First-principles data

Formula & Space group & Case & Functional & Remark & Result & experiment \\
\hline
TaMoS3Te & #156 & +2% biaxial strain parallel to (0001), zero out-of-plane strain & r²SCAN+D3(BJ) & doubtful: two programs disagree under rVV10 & near-Fermi-level density of states (DOS, window half-width ≈ 0.2 eV) 0.234 states/eV per atom & - \\
B1 magnesium selenide & - & +2.4% uniaxial deformation along [001] & WC & - & theoretical E_g^dir 2.293 eV & unstrained MgSe (zinc blende, F-43m): band gap 4.05 eV (300 K) \\
TiWGe & P-62m & - & r2SCAN & - & lattice constant a 7.025 Å; cell length c 3.302 Å; D_calc 10.74 g/cm³; mean NN distance 2.590 Å & - \\
Na3TeF & #221 & (001)-plane biaxial strain: -1.6% & MACE-MPA-0 (machine-learned potential) & - & elastic strain energy 2.759 meV atom⁻¹; average in-plane normal stress (+ tensile, − compressive) -1.306 GPa & - \\
Mg2GeO4 & Imma & - & HISS & - & theoretical electronic band gap 6.24 eV & Mg2GeO4 (spinel, Fd-3m): optical gap 5.1 eV (film, spectroscopic ellipsometry) \\
YPd5Te & #123 & - & LDA & - & near-Fermi-level density of states (DOS, window half-width ≈ 0.2 eV) 0.384 states/eV per atom & - \\
Sr2AgHg & Amm2 & - & PET-OMAD-S (machine-learned potential) & without LO-TO splitting & highest phonon wavenumber at q = 0 (without LO–TO splitting) 118 cm^-1 & - \\
CaSn2 & #164 & - & optPBE-vdW & - & incompressibility 36 GPa & - \\